| formula | case | theory | remark | Gibbs free energy of the second transition state (H transfer) relative to the separated reactants at 25 °C [kJ/mol] |
|---|---|---|---|---|
| aqueous-phase acidic hydrolysis of the silicon–nitrogen bond by H<sub>3</sub>O⁺ in silicon nitride modeled as the Si(OH)<sub>3</sub>-NHSiH<sub>3</sub> cluster | associative pathway, 3 additional explicit waters, etchant concentration 1 mol/L | r²SCAN-D4/SMD//B3LYP-D4 | this method missed its lab check; in ωB97M-V/SMD it lies below a neighboring minimum, so is no barrier from that side | 21.1 |